When the reaction Se-Se + H2S → Se-SH + H-Se of one molecule with one Se-Se bond in GeSe2 glass (at one 2.34 Å bond picked for a low transition state and for a low product, with the attacked Se bonded to 1 Se and 1 Ge, and the leaving Se to 1 Se and 1 Ge at an angle of 101° to the bond) is calculated with transition-state theory on r²SCAN+rVV10 (remark: not checked against measurements; a learned potential made the glass; other bonds change too; may be several orders of magnitude too high; a higher saddle may lie on the way; counted from a lower form of the glass; no tunnelling or back reaction), the log10 per-bond rate (s⁻¹, equilibrated with 1 bar of gas, 25 °C) is -8.3.

When the reaction Si-Si + HCl → Si-Cl + H-Si of one molecule with one Si-Si bond in H12Si108 model of a-Si:H with 10% H (cleaving one typical 2.41 Å bond, attacked Si 4-fold and leaving Si 4-fold coordinated by Si, angles to the bond at the leaving atom 90°, 107° and 118°) is calculated with transition-state theory on r²SCAN+rVV10 (remark: not checked against measurements; a learned potential made the glass; other bonds change too; some cells of the glass have a lower form; may be several orders of magnitude too high; the highest of 2 saddles; no tunnelling or back reaction), the log10 per-bond rate (s⁻¹, equilibrated with 1 bar of gas, 25 °C) is -2.2.

We ran transition-state theory on r²SCAN+rVV10 on the reaction Al-O + NH3 → Al-NH2 + H-O of one molecule with one Al-O bond in Al2SiO5 glass (attack at the Al of one AlO4 unit, 1.8 Å bond taken as typical, leaving O shared by 3 Al at 123° and 127° to this bond) (remark: not checked against measurements; a learned potential made the glass; other bonds change too; may be several orders of magnitude too high; the search is unsure in glasses with a metal; the attacked bond doesn't fully break; no tunnelling or back reaction) and found that its log10 per-bond rate (s⁻¹, equilibrated with 1 bar of gas, 25 °C) is -45.6.

When the reaction Si-O + NH3 → Si-NH2 + H-O of one molecule with one Si-O bond in densified amorphous SiO2 (at one 1.62 Å bond picked as typical, with the attacked Si bonded to 4 O, and the leaving O to 2 Si at an angle of 125° to the bond) is calculated with transition-state theory on r²SCAN+rVV10 (remark: not checked against measurements; the glass is a bond-switching model; other bonds change too; may be several orders of magnitude too high; a higher saddle may lie on the way; no tunnelling or back reaction), the log10 per-bond rate (s⁻¹, equilibrated with 1 bar of gas, 25 °C) is -36.3.

We ran transition-state theory on r²SCAN+rVV10 on the reaction Zr-O + NH3 → Zr-NH2 + H-O of one molecule with one Zr-O bond in Zr2Al2O7 glass (for one 2.17 Å Zr–O linkage taken as typical, its attacked Zr having 7 bonds to O and its outgoing O having 1 to Al and 2 to Zr, at 97° and 107° to the linkage) (remark: not checked against measurements; a learned potential made the glass; other bonds change too; the search is unsure in glasses with a metal; rough, as the saddle's unstable mode wasn't resolved; the attacked bond doesn't fully break; no tunnelling or back reaction) and found that its log10 per-bond rate (s⁻¹, equilibrated with 1 bar of gas, 400 °C) is -22.8 and its log10 per-bond rate (s⁻¹, equilibrated with 1 bar of gas, 900 °C) is -11.2.